DFT results

Formula  Space group  Case  Theory  Shortest Ar-Ta distance [Å]  Shortest Ar-N distance [Å]
Ta2N (ditantalum nitride)  P-31m, trigonal  Ar interstitial (Ar_{i}), alternative low-energy configuration, Ar coordinated to 6 Ta and 8 N, 2.16 Å from the closest Ta site of the defect-free lattice  r2SCAN meta-GGA  2.53  2.59